Q: What does LDA+SOC give for Ga₂Pd₂SrBa (P3̄m1)?
A: The DOS within ~0.2 eV of EF is 0.651 states/eV per atom.